DFT results

## Zr2Ba3O6 (I4/mmm)
PBEsol results
remark: doubtful: the average over energy may be far from the value at the Fermi level itself, and can even change the other way
density of electronic states g(E) within roughly 0.4 eV on either side of the Fermi level: 0.221 states/eV per atom